Calculated properties

Task: estimate the r²SCAN result for an In atom (with a share of the trapped electrons; neighbours O at 2.10, 2.12, 2.16 and 2.27 Å; nearest metal In at 2.67 Å; 4.92 Å from the defect) at interstitial H (charge -1; as a hydroxyl; nearest metals Ga at 2.6 Å, In at 2.7 Å, In at 2.7 Å, In at 2.9 Å and Zn at 3.0 Å) in low-density non-crystalline InGaZnO4 (mass density 5.24 g/cm³) (remark: such values missed their lab check, which had only other elements; a learned potential made the glass; metals trap two of the electrons, and in HSE06 such forms are almost never as stable as charge +1; includes a lasting rearrangement of the glass).
Answer: indium-115 quadrupolar coupling C_Q -227 MHz and quadrupolar asymmetry parameter ηQ 0.30